Q: What does HSE give for Ba2La2NaAgS6 (Amm2) (remark: doubtful: the cell and its end members may not have kept one structure)?
A: The excess enthalpy over a mechanical mixture of Cmcm BaLaAgS<sub>3</sub> and Cmcm BaLaNaS<sub>3</sub> is -0.356 meV/atom.